Simulation summary

| compound | symmetry | case | theory | remark | result |
|---|---|---|---|---|---|
| Ag2GeS3 | P21/c | - | GGA-PBEsol | - | directionally averaged hole effective mass (harmonic mean) 1.201 mₑ |
| Ga2Al2B2As5P | C2 | - | GGA-PBEsol | doubtful: it relaxed to a cell whose proportions differ from the given one's by over 8% | directionally averaged hole effective mass (harmonic mean) 0.201 mₑ; mixing energy relative to GaAlBP3 and GaAlBAs3 in the Imm2 structure 7.394 meV/atom |
| Sr2CaV2O8 | Cm | - | LDA | doubtful | directionally averaged hole effective mass (harmonic mean) 2.352 mₑ |
| monoclinic In3GaSb3As | Pm, no. 6 | - | HISS+SOC | - | directionally averaged hole effective mass (harmonic mean) 0.113 mₑ; mixing energy relative to In3GaAs4 and In3GaSb4 in the Amm2 structure 14.99 meV/atom |
| Mg2Pb2TeSSe2 | P-1 | - | r²SCAN | - | directionally averaged hole effective mass (harmonic mean) 0.786 mₑ; mixing energy relative to MgPbSSe and MgPbTeSe in the C2/m structure 27.26 meV/atom |
| tetragonal FeWO4Cl | P4/nmm, no. 129 | - | r²SCAN+rVV10 | not the ground state | directionally averaged hole effective mass (harmonic mean) 2.888 mₑ; largest local magnetic moment (spin contribution) 3.978 μ_B |
| SbVO4 | Pbcn | - | r²SCAN | doubtful: two programs disagree under PBEsol | directionally averaged hole effective mass (harmonic mean) 1.075 mₑ |
| Sb4SSeTe4 | Cm | - | r²SCAN+D3(BJ) | - | directionally averaged hole effective mass (harmonic mean) 0.271 mₑ |
| trigonal MgPb2S3 | P-3m1, no. 164 | - | GGA-PBEsol | - | directionally averaged hole effective mass (harmonic mean) 0.225 mₑ; isotropic shear modulus μ (Hill approximation) 32.63 GPa; E_Hill 83.85 GPa; elastic modulus C11 99.66 GPa; elastic modulus C12 42.07 GPa |
| monoclinic Hg2Ge2P3As | C2, no. 5 | - | HSE12 | - | directionally averaged hole effective mass (harmonic mean) 0.113 mₑ |
| rhombohedral Cu3VSTe3 | R3m, no. 160 | - | r²SCAN | - | directionally averaged hole effective mass (harmonic mean) 0.385 mₑ; isotropic shear modulus μ (Hill approximation) 23.05 GPa; E_Hill 57.49 GPa; elastic modulus C11 75.70 GPa; elastic modulus C12 25.83 GPa; elastic modulus C13 20.47 GPa |
| rhombohedral KNa2Au3P2 | R-3m, no. 166 | - | GGA-PBEsol | doubtful: the gap is so narrow that the bands may be inverted | directionally averaged hole effective mass (harmonic mean) 0.157 mₑ |
| monoclinic PbCdSn2S4 | C2/m, no. 12 | - | GGA-PBEsol | doubtful: the gap is so narrow that the bands may be inverted | directionally averaged hole effective mass (harmonic mean) 0.212 mₑ |
| monoclinic YInSe2S | Cm, no. 8 | - | AK13 | doubtful | directionally averaged hole effective mass (harmonic mean) 1.074 mₑ |
| trigonal SrAlInGe2O8 | P3, no. 143 | - | r²SCAN | doubtful | directionally averaged hole effective mass (harmonic mean) 6.509 mₑ |
| SrCaMgPSb | Cmc21 | - | r²SCAN | - | directionally averaged hole effective mass (harmonic mean) 0.487 mₑ |
| monoclinic Sn2PtS6 | C2/m, no. 12 | nanosheet, layer count 1 | r²SCAN+D3(BJ) | - | directionally averaged hole effective mass (harmonic mean) 0.507 mₑ |
| monoclinic CdGa4P4Se | Cm, no. 8 | - | GGA-PBEsol | - | directionally averaged hole effective mass (harmonic mean) 0.225 mₑ |
| monoclinic Al2TaNbO8 | P2, no. 3 | - | r²SCAN | doubtful | directionally averaged hole effective mass (harmonic mean) 1.561 mₑ |
| trigonal AlSiO3 | P-31m, no. 162 | - | GGA-PBEsol | - | directionally averaged hole effective mass (harmonic mean) 0.822 mₑ |
| rhombohedral Sr2AuN | R-3m, no. 166 | - | GGA-PBEsol | doubtful | directionally averaged hole effective mass (harmonic mean) 2.045 mₑ |
| rhombohedral SrBiO3 | R3, no. 146 | - | LDA | doubtful | directionally averaged hole effective mass (harmonic mean) 6.574 mₑ |
| monoclinic RhTeCl | C2/m, no. 12 | nanosheet, layer count 1 | r²SCAN+D3(BJ) | - | directionally averaged hole effective mass (harmonic mean) 4.915 mₑ |
| trigonal RbLiGeF6 | P312, no. 149 | - | LDA | doubtful | directionally averaged hole effective mass (harmonic mean) 6.512 mₑ |